r²SCAN run on MgPd₅Al₄ (P4/mmm, tetragonal), -2% equibiaxial strain in (100) (remark: doubtful) finished: total energy per atom referenced to zero strain = 5.436 meV/atom